wurtzite GaN (P63mc), K on Ga's site, charge -2
functional: PBEsol (partly with r2SCAN force constants) + T-matrix
remark: not checked against measurements; the defect's scattering is probably a little low; a charged defect's resonance can depend on the cell's size
lowest resonant phonon-scattering frequency (sharp or broad, from the scattering phase shifts): 2.6 THz